Formula, Space group, Case, Theory, Remark, Result
CoAl2, P4/mmm, "Cd substituting for Al, 1 in 16", rev-vdW-DF2, doubtful: it includes the strain energy of another functional's geometry, energy of substitution 1.1 eV
CsAuF6, R-3m, "(11-20) surface, 8.1 Å film", PBEsol+D3, -, E_vac − E_CBM 6.7 eV
Mg3WRh4, #139, "(100) slab, 8.7 Å film", PBEsol, -, surface energy σ 1.9 J m-2
SrO6Br2, Cc, "N substituting for O (site 6 of 6), 1 in 24", r²SCAN+rVV10, doubtful: it includes the strain energy of another functional's geometry, energy of substitution 4.4 eV
NbWSe4, #51, -, r²SCAN+D3(BJ), -, ΔHf -0.8 eV per atom
4H-Ag, #194, "Lu_Ag (site 2 of 2), 1 in 36", r²SCAN+D3(BJ), doubtful, energy of substitution -0.7 eV
TlCdFBr2, #11, -, r²SCAN+rVV10, doubtful, harmonic mean of the directional hole effective masses 1.387 m_e
K4AuCuAs2, #12, "V_K (q = 0), 32-atom cell", r²SCAN+SOC, -, calculated largest gap near EF 1.258 eV; calculated occupied-unoccupied gap 0.000 eV
Pt5In2, #66, "(110) slab, 11.9 Å film", HSE06, -, calculated VBM–CBM gap 0.0 eV
CsMo3S3, #176, "(0001) slab, 4.4 Å film", r2SCAN, -, ionization potential (IP) 4.2 eV
Ba3As2S8, #164, -, PBEsol, -, ΔHf -1.1 eV per atom
La4B2O5, C2/m, -, PBEsol+D3(BJ), doubtful: it includes the strain energy of another functional's geometry, ΔHf -2.5 eV per atom
MnFe2PtNi2, #99, "(110) slab, 5.6 Å film", r2SCAN, not the ground state; doubtful, spin polarization ratio near the Fermi energy -60.60 %
Hf2SiGe, #123, -, PBEsol, -, isotropic aggregate VS 2.128 km s⁻¹; Debye temperature from elastic constants 266.2 K
BaY3Ru, #51, "(001) slab, 6.6 Å film", r²SCAN+SOC, -, electronic density of states near the Fermi level (within about 0.2 eV) 1.313 states/eV per atom
Ti4C2SbP, #187, -, HSE06, -, electronic density of states near the Fermi level (within about 0.2 eV) 0.405 states/eV per atom
HfZr4CN4, #44, "(010) slab, 6.8 Å film", PBEsol, doubtful, electronic density of states near the Fermi level (within about 0.2 eV) 0.223 states/eV per atom
U2Pt2In, #127, "(100) slab, 7.7 Å film", r2SCAN, not the ground state, work function 3.4 eV
Be2SnSiP4, #82, "(100) slab, 13.1 Å film", LDA, -, E_vac − E_CBM 5.0 eV
Ga4P3As, #17, "V_Ga (q = 0) (next to 2 As and 2 P), 32-atom cell, from the pure elements", PET-OMat-S (machine-learned potential), -, E_form 3.5 eV
Al6P2As3Sb, P3m1, "neutral P-on-Sb antisite, 48-atom cell, from the pure elements", PBEsol, -, E_form -1.2 eV
Ti2Nb4N3, #8, "W_Nb (site 3 of 3), 1 in 12", r²SCAN+SOC, -, electronic density of states near the Fermi level (within about 0.4 eV) 0.371 states/eV per atom
ScPbIO6, P312, "neutral Cu interstitial, 27-atom cell, from the pure elements", SevenNet-l3i5 (machine-learned potential), -, E_form 0.8 eV
BaNi2SnSb, P4/nmm, "neutral Sb vacancy, 30-atom cell", r²SCAN+SOC, -, electronic density of states near the Fermi level (within about 0.4 eV) 0.590 states/eV per atom
In3NAsSb, #44, "Al_In (site 1 of 3), 1 in 15", r²SCAN+SOC, -, electronic density of states near the Fermi level (within about 0.4 eV) 0.164 states/eV per atom
BeCdGeO4, #82, "Al_Be, 1 in 5", HSE06, -, calculated largest gap near EF 3.782 eV; calculated occupied-unoccupied gap 0.000 eV
AgCu2Sn4, -, "(10-11) film, about 7 Å thick (on the ordered crystal's own axes)", PBEsol, -, lattice parameter along the a axis 4.342 Å; length of lattice vector b 18.08 Å; mean nearest-neighbour (NN) spacing 2.642 Å; thickness excluding van der Waals radii 5.758 Å
Y2SSe2, Immm, "(010) surface, 5.6 Å film", PBEsol, -, ionization potential (IP) 5.6 eV
cubic perovskite BaNbO3, -, "Y_Ba, 1 in 8", PBEsol, doubtful, electronic density of states near the Fermi level (within about 0.4 eV) 0.294 states/eV per atom
AuSb, #62, "In_Sb, 1 in 16", r2SCAN, doubtful: it includes the strain energy of another functional's geometry, energy of substitution -0.5 eV
CdZnSi2As4, #82, "Au_Zn, 1 in 8", r2SCAN, -, "lattice parameter along the a axis 5.776 Å; c 10.92 Å; ⟨dNN⟩ (dopant site, 4-fold coordination) 2.536 Å; volume change per atom 0.303 %"
Cd4SnSTe2Se2, #12, -, PBEsol, -, calculated VBM–CBM gap 0.0 eV